DFT results

When SnSSe [P21/m] is calculated with PBE+D3(BJ), the lattice constant a is 5.916 angstrom, the unit-cell parameter b is 3.752 angstrom, the lattice constant c is 6.484 angstrom, the D_calc is 5.300 g/cm3, the average distance from each atom to its closest neighbor is 2.629 angstrom and the interaxial angle β in the conventional cell is 90.53 °.